According to GGA-PBEsol, a (101)-oriented surface of L10 PdPt (d$_{slab}$ = 9.1 Å) has a mean density of states in a window of roughly ±0.2 eV centred on E$_F$ of 2.006 states/eV per atom. According to GGA-PBEsol, a (11$\bar{2}$0)-oriented surface of dibarium nitride (space group R$\bar{3}$m) (d$_{slab}$ = 5.9 Å) has a mean density of states in a window of roughly ±0.2 eV centred on E$_F$ of 0.625 states/eV per atom. At the RPBE level, a (11$\bar{2}$0)-oriented surface of CoNiCu (space group P3m1) (d$_{slab}$ = 3.7 Å) shows a mean density of states in a window of roughly ±0.2 eV centred on E$_F$ of 1.234 states/eV per atom, a spin polarization near the Fermi level of -73.22 % and a largest on-site spin moment of 1.935 μB. At the GGA-PBEsol level, the (001) surface of GdB12 (space group Fm-3m) (7.5 Å film) shows a mean density of states in a window of roughly ±0.2 eV centred on E$_F$ of 0.357 states/eV per atom, a spin polarization near the Fermi level of -9.92 % and a largest on-site spin moment of 6.724 μB. At the GGA-PBEsol level, the (110) surface of ZrSi2 (space group Cmcm) (3.6 Å film) (remark: doubtful) shows a mean density of states in a window of roughly ±0.2 eV centred on E$_F$ of 0.685 states/eV per atom. At the GGA-PBE level, a (001)-oriented film of HfTa$_2$C$_3$ (approx. thickness: 10 Å, orientation: {110} (parent cubic basis)) shows a mean density of states in a window of roughly ±0.2 eV centred on E$_F$ of 0.360 states/eV per atom. At the r²SCAN level, a (11$\bar{2}$0)-oriented surface of CrNbC$_2$ (space group P$\bar{6}$m2) (d$_{slab}$ = 5.8 Å) (remark: doubtful) shows a mean density of states in a window of roughly ±0.2 eV centred on E$_F$ of 0.822 states/eV per atom. At the GGA-PBEsol level, a (111)-oriented surface of auricupride (AuCu$_3$) (d$_{slab}$ = 8.6 Å) shows a mean density of states in a window of roughly ±0.2 eV centred on E$_F$ of 0.301 states/eV per atom.